DFT results

According to SevenNet-0 (machine-learned potential), HgSTeZn (P4̄m2) has a G_VRH of 10.24 GPa, a Hill Young's modulus EH of 28.55 GPa, an elastic stiffness constant C11 of 64.21 GPa, an elastic stiffness constant C12 of 29.93 GPa, an elastic stiffness constant C13 of 38.82 GPa and an elastic stiffness constant C33 of 57.57 GPa.
According to MACE-MPA-0 (machine-learned potential), FeHf₂Ni₆ (C2/m) has a G_VRH of 74.24 GPa, a Hill Young's modulus EH of 195.3 GPa, a largest normal-mode wavenumber at the simulation cell's Brillouin-zone center of 324.8 cm^-1, a Poisson's ratio (Hill) of 0.315, a longitudinal sound velocity vl (polycrystalline) of 5.036 km s⁻¹ and a polycrystalline transverse sound velocity of 2.616 km s⁻¹.